1. ScLa4, slab model of the (110) surface, approximately 8 Å thick, {100} in cubic notation, with lutetium replacing the outermost lanthanum: HISS calculated energy band gap 0.00 eV